r²SCAN+SOC predicts that Au_Se (4-fold site) in Bi2O10Se3 [C2/c] (sublattice concentration 1/6) has a calculated widest band gap in the vicinity of the Fermi level of 2.225 eV and a calculated highest occupied to lowest unoccupied eigenvalue gap of 0.146 eV. SCAN+rVV10 predicts that InGa5Al2N8 [Cm] has a calculated widest band gap in the vicinity of the Fermi level of 2.120 eV and a calculated highest occupied to lowest unoccupied eigenvalue gap of 2.120 eV. hybrid DFT (HSE06) predicts that Al3Ga3N7Sc [R3m] has a calculated widest band gap in the vicinity of the Fermi level of 2.618 eV and a calculated highest occupied to lowest unoccupied eigenvalue gap of 2.618 eV. hybrid DFT (HSE06) gives Se_i× in Cd5SeTe5Zn [Cm] (supercell of 36 atoms) a calculated widest band gap in the vicinity of the Fermi level of 1.623 eV and a calculated highest occupied to lowest unoccupied eigenvalue gap of 1.623 eV.